First-principles data

According to rev-vdW-DF2, the reaction ZrCp2Cl2* + SiH3* → ZrCp2Cl* + SiH3Cl* on Si-terminated ZrSi2(021) (axes c < a < b) (remark: the barrier may be far too high, as the path may not begin at the reactant's lowest pose) has a Zr-Cl distance in the transition state (breaking bond) of 3.38 Å, a Cl-Si distance in the transition state (forming bond) of 2.25 Å, a magnitude of the transition state's imaginary frequency (rigid slab) of 73 cm-1, a net Bader charge on the adsorbate in the transition state of 0.00 e and a zero-point correction to the forward barrier of -0.02 eV.